First-principles data

| crystal | symmetry | functional | remark | bulk modulus [GPa] |
|---|---|---|---|---|
| Br4 Hf1 I2 Rb2 | No. 12 | PET-OMat-S (machine-learned potential) | - | 6 |
| Ag3 Pd2 | No. 166 | DFT-PBEsol | - | 151 |
| Cu1 S1 Sb1 | No. 31 | PET-OMat-S (machine-learned potential) | - | 72 |
| K2NaNbSe4 | I-42m | SevenNet-0 (machine-learned potential) | - | 13 |
| Mn3 Mo1 Nb3 Ta3 W2 | No. 44 | DFT-PBEsol | - | 244 |
| ordered K2Te0.5Se0.5 | No. 123 | DFT-PBEsol | - | 16 |
| Al4 Co1 Ir1 Ti4 | No. 2 | DFT-PBEsol | doubtful: it relaxed to a cell whose proportions differ from the given one's by over 8% | 138 |
| NbRuCuAl | F-43m | DFT-PBEsol | - | 203 |
| Mo1 Pd2 Ta1 | No. 65 | DFT-PBEsol | - | 244 |
| Ge1 Ir1 Pt1 | No. 189 | DFT-PBEsol | - | 238 |
| half-Heusler ScRhTe | - | DFT-PBEsol | - | 125 |
| Cu2 P2 Pb1 Sr1 | No. 164 | DFT-HSE06 | - | 72 |
| C1 Hf2 N2 Nb1 | No. 107 | DFT-PBEsol | - | 284 |
| As3 P1 Se2 Te4 | No. 8 | PET-OMAD-S+D3(BJ) (machine-learned potential) | - | 55 |
| Ba2 O6 Sc1 Ti1 | No. 225 | DFT-r2SCAN | - | 152 |
| Ag4 Fr2 Rb2 Se1 Te3 | No. 8 | PET-MAD-S 1.6+D3(BJ) (machine-learned potential) | - | 26 |